[CCSD(T)//ωB97X-D3(BJ)] gas-phase dissociative electron attachment e⁻ + In(allyl) → In⁻ + allyl (remark: not checked against measurements; a structure keeps a stray imaginary mode; an atom's spin-orbit lowering may be too small): E_th (thermochemical, 0 K) = 1.61 eV
[r2SCAN+rVV10] pristine amorphous HfO2 surface, etch step PF3(g) → F (on 1 Hf) + PF2 (on 1 O) (PF3 breaking its P-F bond), 1.19 nm² slab cell (remark: one patch of a glass that a learned potential made): fluorine-phosphorus distance in the transition-state geometry, for the bond that breaks = 1.95 Å, lower bound on the imaginary frequency of the first-order saddle point = 110 cm^-1
[HSE06 hybrid DFT] alpha-GeSe, O at the Se position (OSe) (remark: a charge may not be stable): maximum stable charge state, q_max = 0.00 e, lower limit of the stable charge states = -2 e
[PBEsol ΔSCF on r2SCAN+rVV10 geometries] ZrO2(-111) (monoclinic, hydroxylated, bridging OH at 4.5 nm⁻²), C atom (in C5H7O2; bonded to H and 2 C) of reacted acetylacetone (enol) (split into C5H7O2 (on Zr) and H (on O)), 0.75 nm⁻² coverage (remark: not checked against measurements; other products may be lower): C 1s core-electron binding energy shift (ΔCEBE) from the C whose bonded neighbours are H and 2 C in gas-phase H(acac) = -1.18 eV
[r2SCAN+rVV10] single Cu adatom on a free-standing pristine 1T-PtSe2 monolayer (remark: not checked against measurements): ΔE‡ for passage through the sheet, relative to the landing site = 1.20 eV, E_b for penetration through the sheet, from the most stable site = 1.27 eV
[r2SCAN+rVV10] La2O3 (0001) facet (hexagonal phase, hydroxylated with OH, rearranged) with F in place of OH at an areal density of 2.5 nm⁻², 1.20 nm² slab cell (remark: from a provisional projection): mean F-La ICOHP for added F bonded to 3 La = -2.69 eV, mean ICOBI per F–La bond, added F with 3 La neighbours = 0.30
[r2SCAN+rVV10] H2Se on Ru(0001) precovered with 0.25 ML O in hcp sites, (2×2) cell, adsorbed without dissociation, 0.99/nm² (remark: at best metastable, as a reacted form is lower in r2SCAN+rVV10): adsorbate net charge from Bader analysis = 0.20 e, ΔΦ = -0.62 eV
[PBE0-D3(BJ)] gaseous ZrH4: dipole moment μ = 0.00 D, highest occupied molecular orbital eigenvalue, ε_HOMO = -8.51 eV, calculated ε_LUMO − ε_HOMO = 6.09 eV, ZPVE = 57.4 kJ mol⁻¹, S°(298 K) = 232 J/(mol K), harmonic wavenumber of the strongest infrared band = 1674 cm^-1